{"formula": "Cs2BrClF12", "sg": "R-3, No. 148", "xc": "AM05", "remark": "doubtful: it includes the strain energy of another functional's geometry", "energy of mixing ΔE_mix (reference states: CsClF6 and CsBrF6, both in space group R-3) [meV atom⁻¹]": 0.119}